Computed values

## lithium tantalum niobium sulfide (Li2TaNbS6) in R-3, under uniaxial strain of -1.5% in the [0001] direction
DFT-PBEsol results
density of states within about 0.2 eV of the Fermi energy: 0.061 states/eV per atom
energy relative to the unstrained structure: 1.326 meV atom⁻¹
uniaxial normal stress (compression negative): -1.426 GPa

## copper bismuth fluoride (CuBiF4) in Cmmm, pressure: 12 GPa
DFT-PBEsol results
theoretical band gap Eg: 0.00 eV

## chromium oxybromide, atomically thin sheet, biaxial in-plane strain ε = +1.5%
PET-OMat-S (machine-learned potential) results
energy relative to the unstrained structure: 4.801 meV atom⁻¹
mean in-plane stress (σxx + σyy)/2 (negative in compression): 2.259 N/m

## PbSi3C2Ge2 in Pm, under uniaxial strain of +2% in the [001] direction
SevenNet-0 (machine-learned potential) results
V/N: 17.2 Å³/atom